Simulation summary

compound & space group & theory & shortest distance from Sn to its first shell of neighbours [Å] & longest distance from Sn to its first shell of neighbours [Å] \\
\hline
SnSe & P21/m & rVV10 & 2.798 & 2.927 \\